DFT results

## K2Mn3V2O8(CO3) (P63/m)
r2SCAN+U results
isochoric specific heat at 298 K: 0.661 J/(g K)

## Ca5O6Zn (#12)
DFT (r2SCAN) results
isochoric specific heat at 298 K: 0.696 J/(g K)